Compound & Space group & Method & Remark & Alloy formation enthalpy from the Cmc21 parent compounds Mg$_2$SiO$_4$ and Zn$_2$SiO$_4$ [meV per atom] \\
\hline
ordered Mg$_{1.5}$Zn$_{0.5}$SiO$_4$ & Cm, #8 & rigid-ion Morse (force field) & doubtful: the cell and its end members may not have kept one structure & 5.789 \\